oxygen interstitial (O_i) in the vicinity of the monolayer MoS2/a-Al2O3 interface, 5.5 Å from interface 1 in a-Al2O3, coordinated by 2 Al and 1 O in the +1 charge state and by 3 Al in the -2 charge state by HSE06+D3(BJ) (remark: one site in one model; not converged with the cell's size; its depth differs with its charge; this method missed its lab check) -> transition level above valence band of monolayer MoS2 (0/-2) 1.02 eV, transition level below conduction band of monolayer MoS2 (0/-2) 1.10 eV, transition level above valence band of amorphous Al2O3 (0/-2) 1.81 eV, transition level below conduction band of amorphous Al2O3 (0/-2) 3.63 eV